When the aqueous-phase deprotonation step [Mn(C6H4O2)(H2O)4] → [Mn(C6H4O2)(OH)(H2O)2]⁻ + H2O + H⁺ (ligand, in any protonation state: catecholate) is calculated with ωB97M-V/SMD//B3LYP-D4 with no outer waters and a literature proton hydration energy (remark: this method missed its lab check; the method's mean absolute error on like measurements is 4.1 log units), the pKa value at 25 °C is 11.4 and the standard molar Gibbs energy of reaction at 25 °C is 65.2 kJ mol⁻¹.
When a neutral N atom on Si's site in H-covered 3C-SiC(001)-2×1 (1.52 nm² cell) is calculated with RPBE//r2SCAN+rVV10 (remark: r2SCAN+rVV10 missed its lab check; includes a rearrangement of the surface; the dopant has lost some of that site's bonds), the layer-9-to-top-layer segregation energy, negative values favour segregation is -3.10 eV, the energy of the atom in the third layer between the dimer rows relative to the ninth layer is 0.11 eV and the segregation energy from the ninth to the third atomic layer (under a dimer row), negative if favourable is -0.72 eV.
We ran HSE06+D3(BJ)//r2SCAN+rVV10 on a 4-atom Ti cluster on monolayer MoSe2 (unreacted with the surface) (remark: the same calculation in r2SCAN+rVV10 missed its lab check; rests on an intact structure that is metastable against reacting with the surface; the program warned about an electronic state) and found that its flat-lying to heaped or upright conversion energy is 0.07 eV.
We ran r2SCAN-D4//ωB97X-D3(BJ) on the gas-phase dissociative ionization e⁻ + La(OH)(OEt)2 → La(OEt)2⁺ + OH + 2 e⁻ (remark: not checked against measurements) and found that its Eth (thermochemical, 0 K) is 9.70 eV.
We ran LC-ωPBE-D3(BJ)/SMD//B3LYP-D4 on the Si-N bond-breaking reaction in wet etching of silicon nitride (modeled as a Si(OH)2F-NHSiH3 cluster) by aqueous HF2⁻ with NH4⁺ (3 more waters included explicitly, 1 mol dm⁻³ etchant with its components already associated, proceeds associatively) (remark: this method missed its lab check; ωB97M-V's Si-N barriers are far below those from measured etch rates) and found that its free energy of activation ΔG_act (25 °C, max. rise from reactants or any prior minimum) is 45.8 kJ mol⁻¹ and its decadic logarithm of the Eyring–Polanyi rate per bond in s⁻¹ at 25 °C with the pre-formed etchant complex at 1 mol dm⁻³ is 4.8.
When a complex of substitutional Al and substitutional In (AlGe–InGe) in Ge (spin state with total moment 1 μB for defect charge -1 and 0 μB for defect charge -2) is calculated with DD-r2SCAN (remark: the pair isn't bound at some charges), the transition level ε(−/2−) measured from the VBM is 0.41 eV and the transition level ε(−/2−) measured down from the CBM is 0.29 eV.
When P on Si's site with added H near the interface of Si3N4 on Si(001) (1.2 Å into the Si from interface 1) is calculated with r2SCAN (remark: one site in one model; a metastable level in HSE06; the same calculation in HSE06 missed its lab check), the thermodynamic charge-state transition energy (+2/+1) from the top of the silicon valence band is 0.15 eV.
We ran r2SCAN with half a core hole on an O atom (neighbours Ga at 1.85 Å (which has 4 O), Ga at 1.86 Å (4 O), Ga at 1.92 Å (5 O)) in amorphous Ga2O3 (quenched structure 5, no defects, broadening of 1 eV, energy axis shifted so the ZnO peak matches experiment) (remark: such values missed their lab check; a learned potential made the glass) and found that its O K-edge onset energy (σ = 0.25 Mb) is 533.25 eV, its center of gravity of the O K-edge absorption from 528 to 548 eV is 539.28 eV, its position of the 1st of 2 absorption peaks at the O K edge is 535.3 eV and its position of the 2nd of 2 oxygen K-edge absorption peaks is 538.5 eV.
We ran rev-vdW-DF2//r2SCAN+rVV10 on the reaction H2O(g) + H* → OH* + H2(g) (exchange with a surface group; the molecule's H atom bonds to the surface group's H atom, and the rest of the molecule stays on the surface) at a surface Al atom on AlN(0001) with adsorbed H (H on 3 of every 4 surface atoms, 1.00 nm² slab cell) (remark: not checked against measurements; a higher saddle may lie on the way; the saddle covers only a later part of the step; the saddle covers only part of the step; the saddle may be that of another motion) and found that its Ea,rev (from adsorbed products) is 0.10 eV.
When a metal with a share of the trapped electrons at interstitial H (charge -1; with two electrons trapped on metals) in amorphous In-Ga-Zn oxide (In:Ga:Zn = 1:1:2) is calculated with LAK ΔSCF on r2SCAN geometries (remark: not checked against measurements; a learned potential made the glass; most sites may ionize in a larger cell; some sites aren't minima in HSE06; most sites include a lasting rearrangement of the glass; most sites are probably less stable than at charge +1), the 1σ spread of the In 3d core-level binding-energy shift over 29 sites where that atom is In is 0.32 eV.
When the reaction GaCl3(g) → GaCl2* + Cl* (dissociative adsorption; GaCl2 goes to the Sb atom and Cl to the Al atom) at two bonded surface atoms (bare Al and bare Sb) on AlSb(110) clean surface (1.61 nm² supercell) is calculated with RPBE//r2SCAN+rVV10 (remark: not checked against measurements; other bonds change too), the overall reaction energy, from the separated reactants to the product is -1.28 eV.
We ran PBEsol on antimony-doped wurtzite AlN (4.17% of cation sites) (zero stress, one Al46Sb2N48 SQS supercell, coherent switching path through the planar layered-hexagonal structure) (remark: not checked against measurements) and found that its relative energy of the reversed state (initial state = 0, dopants not redistributed) is -1.3 meV per formula unit and its Psp (half the switching charge along c) is 126.1 μC/cm2.